r2SCAN+rVV10 run on Si0.5Ge0.5(100)-(2×1) slab whose dimer atoms each carry one Cl, surface Cl atom (bonded to Ge, and to Al of the adsorbate; 0.1 Å above the adsorbate-free surface's top heavy atom) beside reacted AlMe3 (split into C2H6AlCl (with Cl from the slab, on Cl) and CH3 (on Si)), adsorption density 0.82 nm⁻² (remark: one random arrangement of the alloy; other products may be lower) finished: bond length Cl-Ge = 2.27 Å, bond length Cl-Al (to the adsorbate) = 2.41 Å